- β-Si3N4(0001) surface terminated with 6.0 NH2 and 6.0 NH per nm², band of the symmetric N-H stretch of NH2 bonded to Hf (the lower in wavenumber of 2 such; one mode per cell) at the reacting site after the step N-H* + N-Hf(NH2)3* → (N)2Hf(NH2)2* + NH3 (earlier: HfCl4 binds at N-H and loses Cl as HCl, then NH3 replaces the grafted group's Cl with NH2, releasing HCl (three times)), 1.5 nm² cell: PBEsol (remark: not checked against measurements; the product may have lower forms) infrared intensity (per cell, field normal to the surface) 0.4 km/mol
- substitutional Ce_Zr defect at the (010) 180° domain wall of Pca2_1 ZrO2, with the tetragonal pattern reversed and the polar layers in register, which is locally Pbca, charge 0, defect at (0, 0, 0) of the non-polar parent's cell, one defect per 54 Å² of wall: r²SCAN+rVV10 shortest bond of Ce (at its best place at the wall) 2.14 Å, Bader charge of Ce (at its best place at the wall) 2.41 e, shortest bond of Ce (in its preferred domain) 2.13 Å, Bader charge of Ce (in its preferred domain) 2.41 e
- Ru(0001), with a quarter layer of O in hcp hollows (2×2), Si atom (in CH3ClSi; bonded to C and Cl, and to O and Ru of the surface) of reacted SiMeCl3 (split into CH3ClSi (on O and Ru) and 2 × Cl (on Ru)), coverage 0.99 per nm²: RPBE ΔSCF on r²SCAN+rVV10 geometries (remark: not checked against measurements; other products may be lower) core-level Si 2p3/2 binding-energy shift (relative to Si bonded to C and 3 Cl in gaseous SiMeCl3, after adding the adsorbate-free surface's work function) -3.60 eV
- α-cristobalite SiO2(101) with a single-silanol density of 4.9 nm⁻², reaction O-AlMe2* + AcOH → O-AlMe(OAc)* + CH4 (co-reactant's ligand exchange; following O-H* + AlMe3 → O-AlMe2* + CH4; the grafted Al is bonded to one O and one OH of the surface), 1.63 nm² cell: HSE06-D3(BJ)//r²SCAN+rVV10 with a ωB97M-V cluster correction (remark: not checked against measurements) reaction energy (from the separated reactants to the separated products) -2.03 eV, reaction energy (from the separated reactants to the adsorbed products, before desorption) -2.20 eV, desorption energy of the gaseous product 0.17 eV
- free-standing HfO2 slab (parent phase: polar orthorhombic Pca21, orientation: (111), cation layers: 10), polar axis c, with 1 × (OH⁻ added on the positive face and H⁺ added on the negative face) per 45 Å² cell: r²SCAN+rVV10 (remark: not checked against measurements) mean bond length in cation layer 1 (counted from the polarization's positive face) 2.135 Å, mean bond length in cation layer 2 (counted from the polarization's positive face) 2.131 Å, mean bond length in cation layer 3 (counted from the polarization's positive face) 2.132 Å, mean bond length in cation layer 4 (counted from the polarization's positive face) 2.131 Å, mean bond length in cation layer 5 (counted from the polarization's positive face) 2.131 Å, mean bond length in cation layer 6 (counted from the polarization's positive face) 2.131 Å
- pristine W(110) slab, band of the antisymmetric deformation of CH3 bonded to C (4 modes per cell) at the reacting site after the step Ru(dmbd)(CO)3 → Ru(dmbd)(CO)2* + CO* (dmbd = 2,3-dimethylbutadiene), 1.1 nm² cell: PBEsol (remark: not checked against measurements; the product may have lower forms) infrared intensity (per cell, field normal to the surface) 18 km/mol
- N at the Cu(111)/Al-terminated wurtzite AlN(0001) coincidence interface, one solute atom per 0.72 nm², matched at 13:9 surface cells, rotated by 13.9°, AlN strained by -2.2% and -2.2%: r²SCAN (remark: not checked against measurements; an idealized interface, with no sites tried inside the AlN; the conductor would break within itself first; includes a transfer of charge that parted faces wouldn't have) free-surface segregation energy from an interstitial site in bulk Cu (negative if bound) (solute on the AlN fracture surface) -3.92 eV
- aqueous cleavage of the Ga-O bond of Ga(OH)2(H2O)-OIn(OH)2(H2O) (a cluster model of an oxide of In, Ga, Zn or Sn, such as IGZO or ITO) by HF with H3O⁺, 3 further explicit waters, etchant at 1 mol/L, its parts already together, a path on which the metal first binds the new group: B3LYP-D4/C-PCM (remark: this method missed its lab check; the metal has fewer neighbors than in many solids, so may react far more easily than its film; the metal may hold too few waters; ωB97M-V's barriers on metals are below measured ones; forms with a further bridge, which can be much lower, were left out) Gibbs energy rise at 25 °C (between the two points that set ωB97M-V's barrier) 38.6 kJ/mol
- amorphous Ga2O3, O atom (bonded to 3 Ga; 2.98 Å from the defect) at interstitial H (charge -1; as H on metal; nearest metals Ga at 1.6 Å, Ga at 2.5 Å, Ga at 3.0 Å, Ga at 3.2 Å and Ga at 3.3 Å): r²SCAN (remark: such values missed their lab check; a learned potential made the glass; usually not the lowest form at this charge; includes a lasting rearrangement of the glass) quadrupole coupling C_Q of ¹⁷O 5.44 MHz, field-gradient asymmetry η 0.24
- single Al adatom at a B-type step on Al(111) with Mn in every other edge site: PBEsol (remark: the same calculation in r2SCAN+rVV10 missed its lab check on barriers; the added element's arrangement is assumed) hopping barrier on the upper terrace 0.003 eV, hopping barrier along the step's foot 0.678 eV, barrier for descending the step by a hop, from its upper edge 0.001 eV, Ehrlich-Schwoebel barrier by a hop (descent saddle less terrace saddle) -0.089 eV, barrier for descending the step by exchange, from its upper edge 0.001 eV, Ehrlich-Schwoebel barrier by exchange (descent saddle less terrace saddle) -0.089 eV
- rearranged form of fluorinated α-Al2O3(1-102), with terminal F and bridging F, after adsorbing 4.9 HF per nm², 1.22 nm² cell: r²SCAN+rVV10 (remark: a rebuilt layer, which a real surface needn't reach) mean Bader charge before the modification (surface O bonded to 1 H of the added atoms) -1.71 e, mean Bader charge after the modification (surface O bonded to 1 H of the added atoms) -1.48 e, mean length of the intact back bonds to Al before the modification (surface O bonded to 1 H of the added atoms) 1.767 Å, mean length of the intact back bonds to Al after the modification (surface O bonded to 1 H of the added atoms) 1.923 Å
- the gas-phase ligand exchange SiH(N(CH3)2)3 + GeH4 → SiH2(N(CH3)2)2 + GeH3N(CH3)2: transition-state theory with Eckart tunneling on PBE0-D3(BJ)//ωB97X-D3(BJ) (remark: not checked against measurements) log10 of the rate constant in cm³ molecule⁻¹ s⁻¹ (100 °C, high-pressure limit) -32.4, log10 of the rate constant in cm³ molecule⁻¹ s⁻¹ (200 °C, high-pressure limit) -28.6, log10 of the rate constant in cm³ molecule⁻¹ s⁻¹ (300 °C, high-pressure limit) -26.1, log10 of the rate constant in cm³ molecule⁻¹ s⁻¹ (400 °C, high-pressure limit) -24.3